[RPBE//rev-vdW-DF2] Cl-precovered Ru(0001) (5.9 Cl per nm²) with adsorbed (CH₃)₂NNH₂, cell cross-section 1.02 nm^2 (remark: the same calculation in rev-vdW-DF2 missed its lab check on clean surfaces): chemisorption or physisorption energy (negative if bound) = -0.25 eV, change in E_ads with respect to the pristine surface (positive = less strongly bound) = 0.24 eV
[r2SCAN+rVV10//rev-vdW-DF2] atomic Cl adsorbed on Si-terminated C54-TiSi2(111) precovered with 10.3 CH3 per nm², cell cross-section 1.36 nm^2 (remark: the same calculation in rev-vdW-DF2 missed its lab check on clean surfaces; the surface itself rearranges; the layer rearranges into a higher form than its reference, and a lower one may exist; an adsorbed state may be short-lived; the layer has a lower arrangement that the search missed; may include a further rebuilding of the surface): chemisorption or physisorption energy (negative if bound) = -3.05 eV